Calculated properties

We ran r2SCAN molecular dynamics on the recoil ejection of Cl from the surface of a-HfO2 carrying 6.7 OH nm⁻², 5.0 nm⁻² of which were then replaced by Cl (kick along the outward normal to the Cl atom, which has 3 Cl-Hf bonds to the surface and lies 2.01 Å below the highest atom, 1.19 nm² cell at 0 K, one trajectory after a recoil of 7.69 eV) (remark: the fragment may still share charge with the slab where its flight was stopped; a learned potential made the glass) and found that its magnetisation integrated within the Cl's atomic spheres at t = 75.82 fs is 0.00 Bohr magnetons, its magnetisation integrated within the Cl's atomic spheres at t = 90.82 fs is 0.00 Bohr magnetons and its magnetisation integrated within the Cl's atomic spheres at t = 105.82 fs is 0.24 Bohr magnetons.
When the recoil ejection of Cl from the surface of initially bare Mo(100), then modified (added Cl: 1.3 per nm²) (kick along the outward normal to the Cl atom, which has 2 Cl-Mo bonds to the surface and is outermost, 0.79 nm² cell at 0 K, one trajectory after a recoil of 4.892 eV) is calculated with r2SCAN molecular dynamics (remark: the fragment may still share charge with the slab where its flight was stopped), the magnetisation integrated within the Cl's atomic spheres at t = 10.19 fs is 0.00 Bohr magnetons, the magnetisation integrated within the Cl's atomic spheres at t = 22.19 fs is 0.00 Bohr magnetons, the magnetisation integrated within the Cl's atomic spheres at t = 36.3 fs is 0.00 Bohr magnetons, the magnetisation integrated within the Cl's atomic spheres at t = 50.09 fs is 0.00 Bohr magnetons and the magnetisation integrated within the Cl's atomic spheres at t = 69.33 fs is 0.00 Bohr magnetons.